First-principles data

YO(NO3) (C2/m) by HSE06+D3 => computed minimum direct energy gap 5.28 eV, bandgap calculated with spin–orbit coupling (SOC) 5.23 eV, ρ 3.55 g/cm³, formation energy ΔE_cp relative to the most competing phases 49 meV per atom
PtIn2Te2Se2 (P-3m1) by HSE06 => computed minimum direct energy gap 0.83 eV, bandgap calculated with spin–orbit coupling (SOC) 0.63 eV
AuGaO2 (R-3m) by HSE06+D3 => computed minimum direct energy gap 2.75 eV, bandgap calculated with spin–orbit coupling (SOC) 1.04 eV, ρ 10.57 g/cm³, formation energy ΔE_cp relative to the most competing phases 51 meV per atom
MgAl6Si4C9 (P21/c) by HSEsol => computed minimum direct energy gap 2.11 eV, ρ 3.13 g/cm³, formation energy ΔE_cp relative to the most competing phases 28 meV per atom
SrCe(AsO4)2 (I-4m2) by HSE06 => computed minimum direct energy gap 3.09 eV
FeAlCr2O6 (R3) by HSE06 => computed minimum direct energy gap 3.56 eV, ρ 4.98 g/cm³, formation energy ΔE_cp relative to the most competing phases 22 meV per atom
NiGeSi2P4 (I-4) by HSE06 => computed minimum direct energy gap 0.97 eV, ρ 3.65 g/cm³
Ca3SnTe5 (I-4m2) by HSE06 => computed minimum direct energy gap 0.35 eV, bandgap calculated with spin–orbit coupling (SOC) 0.13 eV
SrLa2W2ReN9 (P-1) by r2SCAN => computed minimum direct energy gap 2.09 eV
In2O3 (C2/m) by HSE06 => computed minimum direct energy gap 2.63 eV, ρ 7.01 g/cm³ [expt.: In2O3 (cubic, Ia-3): band gap 2.8 eV (direct); In2O3 (phase not stated): density 7.179 g/cm³ (cubic)]
Li3CaMgPN4 (P21/m) by HSEsol => computed minimum direct energy gap 3.69 eV, ρ 2.91 g/cm³, formation energy ΔE_cp relative to the most competing phases 51 meV per atom
CaAs2O6 (P-31m) by HSE06 => computed minimum direct energy gap 6.01 eV